hybrid DFT (HSE06) predicts that Pb7Ni8NbI8O48 [P1, No. 1] has a formation energy of -0.77 eV per atom.
r2SCAN+U predicts that Fe7Ti3O15 [P-1, No. 2] has a formation energy of -2.23 eV per atom.
DFT (r2SCAN) gives Mg2B [P-3m1, No. 164] a formation energy of -0.07 eV per atom.
DFT (r2SCAN) gives Zr4Nb3N8 [P-1, No. 2] (no spin) a formation energy of -1.58 eV per atom.